RPBE run on oxygen at a Σ = 27 (115)[11̄0] symmetrical tilt boundary in an fcc copper bicrystal, one solute atom per 1.00 nm² (remark: the same calculation in r2SCAN missed its lab check) finished: E_seg at the most stable segregation site, relative to an interstitial site in bulk Cu (negative if bound) = -0.67 eV